Calculated properties

Within r²SCAN, a Zn atom (bonded to 4 O at 1.90 to 2.02 Å) in amorphous In-Ga-Zn oxide (In:Ga:Zn = 3:1:2) (defect-free, quenched sample 2) (remark: such values missed their lab check; a learned potential made the glass; the sign means little, as η is near 1) is found to have a ⁶⁷Zn quadrupole coupling constant (C_Q) of -14.7 MHz and an EFG asymmetry parameter η of 0.96.
Substitutional Ge solute on the Pt site at a coherent (111) twin boundary in Pt [Fm$\bar{3}$m, no. 225] was studied in r²SCAN, where its Bader charge on Ge at the site closest to the fault plane equals 0.81 e, its nearest-neighbor distance of Ge on the site nearest the fault plane equals 2.762 Å, its germanium Bader net charge away from the fault (bulk-like site) equals 0.83 e, its nearest-neighbor distance of Ge far from the fault equals 2.75 Å and its ΔV$_{rel}$ at a site remote from the fault plane equals -0.7 Å3.
Within HISS + one-dimensional multiphonon theory with HSE06 coupling, a vacancy of O in monoclinic HfO2 [P21/c] (on the O site with 4 Hf neighbours at a mean 2.20 Å, net spin 1 μB at charge +1 and 0 μB at charge 0, in a metastable form at charge +1) (remark: other routes probably dominate; such values missed their lab check badly, and real capture can be far faster) is found to have a direct multiphonon-emission cross section for conduction-band electron capture at 300 K, q = +1 of 1.3e-17 cm².
Pt substituting for Ru in AlRu [Pm$\bar{3}$m, no. 221] (chemical potentials bounded by the elemental phases or spontaneous vacancy formation, competing compounds not considered) was studied in RPBE on r2SCAN geometries (remark: not checked against measurements), where its dissolution energy of Pt from bulk Pt (Ru-rich) equals -1.33 eV and its dissolution energy of Pt from bulk Pt (Al-rich) equals -2.59 eV.
gaseous SnFBr2⁺ (singlet, cation of: dibromofluorotin) was studied in ωB97X-D3(BJ), where its zero point energy (ZPE) equals 0.104 eV.
NH$_{2}$NH* → NHNH* + H* on Ru(10$\bar{1}$1) was studied in r2SCAN+rVV10//rev-vdW-DF2 (remark: not checked against measurements), where its reaction energy for separately adsorbed reactants and products equals -0.74 eV.
An O atom (bonded to 1 In and 3 Zn; 3.18 Å from the defect) at interstitial H (charge -1; as a hydroxyl; nearest metals In at 2.5 Å, Zn at 2.6 Å, In at 2.8 Å, Zn at 2.8 Å and Zn at 2.8 Å) in a-InGaZnO$_{4}$ at a low density of 4.75 g/cm³ was studied in LAK on r2SCAN geometries (remark: such values missed their lab check; a learned potential made the glass; metals trap two of the electrons, and in HSE06 such forms are almost never as stable as charge +1; includes a lasting rearrangement of the glass; the sign means little, as η is near 1), where its ¹⁷O quadrupolar coupling constant C_Q equals 2.82 MHz.
SiF$_{3}$(CH$_{3}$) + HF → CH$_{4}$ + SiF$_{4}$ (in water) (purely implicit solvation in pure water, undissociated molecules at 1 M) was studied in r2SCAN-D4/SMD//B3LYP-D4 (remark: checked against only a few measurements; the continuum hydrates HF too weakly), where its Gibbs free energy of reaction at 25 °C equals -101.4 kJ/mol.
Ru substituting for Mo in MoSi$_{2}$ [I4/mmm, no. 139] (chemical potentials bounded by the elemental phases or spontaneous vacancy formation, competing compounds not considered) was studied in RPBE on r2SCAN geometries (remark: not checked against measurements; may not be converged with the cell's size), where its dissolution energy of Ru from bulk Ru (Mo-rich) equals 0.53 eV and its dissolution energy of Ru from bulk Ru (Si-rich) equals -0.85 eV.
a 2-atom Ir cluster on monolayer h-BN (lowest form found, unreacted with the surface) was studied in rev-vdW-DF2 (remark: the same calculation in r2SCAN+rVV10 missed its lab check), where its island binding energy per atom with respect to well-separated adatoms (> 0 if bound) equals 1.95 eV, its E$_{detach}$ (one atom to an isolated adatom) equals 3.90 eV, its per-atom energy with the bulk metal as zero equals 4.75 eV and its binding energy per atom relative to free atoms (positive = bound) equals 2.96 eV.
Within DD-PBE0 on r2SCAN geometries, an Pb-atom interstitial in amorphous SiCN:H film material with hydrogen concentration of 39 at.% (average of the lowest-energy sites of the cells) (remark: not checked against measurements; the glass is a bond-switching model) is found to have an ε(0/2+) − E$_{v}$ of 2.09 eV.
Hf on Cd's site in wurtzite CdS [P63mc] (in the growth that favours it most, with chemical potentials relative to the elements of -2.27 eV for Hf and 0 eV for Cd) was studied in r2SCAN+rVV10 with HSE06 band edges + a hydrogenic model with r2SCAN's band mass (remark: not converged with the cell's size; not checked against measurements), where its defect formation energy at the valence band maximum (q = +1) equals 0.14 eV.
The reaction Si-C + H2O → Si-OH + H-C of one molecule with one Si-C bond in amorphous SiOCN network in which 11% of the atoms are hydrogen (simulation cell Si$_{40}$O$_{40}$N$_{18}$C$_{10}$H$_{14}$) (at one 1.88 Å bond picked as typical, with the attacked Si bonded to 2 O, 1 N and 1 C, and the leaving C to 4 Si at angles of 105°, 111° and 122° to the bond) was studied in r2SCAN+rVV10 (remark: barely checked against measurements; the glass is a bond-switching model; probably about 0.2 eV too low, to judge by coupled cluster on molecules), where its E$_{TS}$ (vs. free gas + empty glass) equals 1.58 eV and its reaction barrier measured from the molecule's most stable state beside the bond equals 2.01 eV.
Ta substituting for In in Al$_{7}$InN$_{8}$ [Cm, no. 8] (chemically ordered alloy) was studied in r2SCAN with HSE06 band edges, where its most positive thermodynamically stable charge state equals 2 e and its lowest charge state that is stable equals 0.00 e.
gaseous ZnBr2 (name: zinc dibromide) was studied in ωB97M-V//ωB97X-D3(BJ) (remark: not checked against measurements), where its ionization energy (adiabatic) equals 10.75 eV, its vertical EA equals 0.31 eV, its adiabatic electron affinity equals 1.21 eV and its anion vertical detachment energy equals 2.39 eV.
the reaction of Rh(CH$_{2}$CHCH$_{2}$)$_{3}$ vapor with 9 equiv of HCOOH gas yielding solid rhodium, 18 equiv of CO gas and 33/2 equiv of H$_{2}$ gas was studied in optB88-vdW//rev-vdW-DF2 (remark: this method missed its lab check, putting depositions too far uphill), where its reaction energy without zero-point or thermal corrections equals 19.85 eV, its Δ$_{r}$G at 200 °C, p$_{i}$ = 1 bar for every gas equals -0.29 eV, its Δ$_{r}$G at 300 °C, p$_{i}$ = 1 bar for every gas equals -3.63 eV and its Δ$_{r}$G at 400 °C, p$_{i}$ = 1 bar for every gas equals -6.99 eV.